{"compound": "L12 PtNi3", "space_group": "Pm-3m", "system": "(111) surface, 8.4 Å film", "method": "r2SCAN", "remark": "doubtful: it includes the strain energy of another functional's geometry", "surface energy [J/m2]": 1.87}
{"compound": "CoCu2", "space_group": "P-3m1", "system": "(0001) surface, 12.7 Å film", "method": "PET-OMat-S (machine-learned potential)", "surface energy [J/m2]": 1.50}
{"compound": "TaNb2C3", "space_group": "Immm", "system": "(010) facet, 8.9 Å film", "method": "rev-vdW-DF2", "remark": "doubtful: it includes the strain energy of another functional's geometry", "surface energy [J/m2]": 1.89}
{"compound": "cubic dimagnesium stannide", "system": "(111) facet, 15.6 Å film", "method": "PET-OMat-S (machine-learned potential)", "surface energy [J/m2]": 0.43}
{"compound": "tetragonal barium tungsten oxide", "system": "(001) facet, 9.7 Å film", "method": "optB88-vdW", "remark": "doubtful: it includes the strain energy of another functional's geometry", "surface energy [J/m2]": 0.64}
{"compound": "WMoN", "space_group": "I41md", "system": "(110) surface, 4.5 Å film", "method": "SevenNet-l3i5 (machine-learned potential)", "surface energy [J/m2]": 2.31}
{"compound": "MoRuAl4", "space_group": "Cmmm", "system": "(100) facet, 9.1 Å film", "method": "vdW-DF-cx", "remark": "doubtful: it includes the strain energy of another functional's geometry", "surface energy [J/m2]": 1.99}
{"compound": "polar orthorhombic zirconium oxide", "system": "(100) facet, 7.9 Å film", "observed": "ZrO2 (monoclinic, P21/c): mean surface energy 1.9 J/m² (surface enthalpy, derived from experimental data)", "method": "PBEsol", "surface energy [J/m2]": 1.37}
{"compound": "Pb3HgSeTe3", "space_group": "Amm2", "system": "(010) surface, 18.2 Å film", "method": "PBE", "surface energy [J/m2]": 0.31}
{"compound": "ZnSiSe3", "space_group": "R3c", "system": "(11-20) facet, 6.5 Å film", "method": "MACE-MPA-0 (machine-learned potential)", "remark": "doubtful: the cells may differ in a second way, such as a distortion that only some of them made, so their differences needn't come from the stated change", "surface energy [J/m2]": -0.04}
{"compound": "HfMoN2", "space_group": "P-6m2", "system": "(11-20) facet, 4.5 Å film", "method": "SevenNet-l3i5 (machine-learned potential)", "surface energy [J/m2]": 1.62}
{"compound": "CSi3", "space_group": "R3m", "system": "(11-20) facet, 10.0 Å film", "method": "PBEsol", "surface energy [J/m2]": 0.97}
{"compound": "monoclinic HfO2", "space_group": "P21/c", "system": "(001) surface, 7.9 Å film", "method": "PBE", "surface energy [J/m2]": 1.23}
{"compound": "rutile magnesium difluoride", "system": "(001) facet, 13.7 Å film", "method": "r2SCAN", "remark": "doubtful: it includes the strain energy of another functional's geometry", "surface energy [J/m2]": 1.17}
{"compound": "CdHgSeTe", "space_group": "P3m1", "system": "(11-20) facet, 11.4 Å film", "method": "r2SCAN", "remark": "doubtful: it includes the strain energy of another functional's geometry", "surface energy [J/m2]": 0.17}
{"compound": "wurtzite indium(III) antimonide", "space_group": "P63mc", "system": "(11-20) facet, 9.2 Å film", "method": "LDA", "surface energy [J/m2]": 0.48}
{"compound": "CoNiSi2", "space_group": "P21", "system": "(100) facet, 13.2 Å film", "method": "PET-OMat-S (machine-learned potential)", "surface energy [J/m2]": 1.66}
{"compound": "hexagonal germanium oxide", "system": "(0001) facet, 17.1 Å film", "method": "r2SCAN+SOC", "remark": "doubtful: it includes the strain energy of another functional's geometry", "surface energy [J/m2]": 0.78}
{"compound": "CrTiHfN3", "space_group": "Imm2", "system": "(010) surface, 4.3 Å film", "method": "optB88-vdW", "remark": "doubtful: it includes the strain energy of another functional's geometry", "surface energy [J/m2]": 1.51}
{"compound": "Si2CGe", "space_group": "R3m", "system": "(11-20) facet, 10.0 Å film", "method": "r2SCAN", "remark": "doubtful: it includes the strain energy of another functional's geometry", "surface energy [J/m2]": 0.40}
{"compound": "Ni3In2Bi2", "space_group": "C2/m", "system": "(001) facet, 5.1 Å film", "method": "vdW-DF-C09", "surface energy [J/m2]": 1.10}
{"compound": "Au", "space_group": "Im-3m", "system": "(110) surface, 9.2 Å film", "observed": "Au (Fm-3m): mean surface energy 1.39 J/m² (at the melting point)", "method": "r2SCAN", "remark": "doubtful: it includes the strain energy of another functional's geometry", "surface energy [J/m2]": 0.83}
{"compound": "AlPO4 (aluminum orthophosphate)", "space_group": "P21", "system": "(001) facet, 9.0 Å film", "method": "PBE", "surface energy [J/m2]": 0.89}
{"compound": "HfGe2 (hafnium digermanide)", "space_group": "Cmcm", "system": "(001) facet, 5.6 Å film", "method": "r2SCAN", "remark": "doubtful: it includes the strain energy of another functional's geometry", "surface energy [J/m2]": 1.36}